First-principles data

optB88-vdW//rev-vdW-DF2 run on SiF2I adsorbed on Si-terminated ZrSi2(021) (axes c < a < b) (remark: the same calculation in rev-vdW-DF2 missed its lab check) finished: ΔE_f [HF(g)/SiH4(g)/HI(g)/H2(g) reference] = -4.33 eV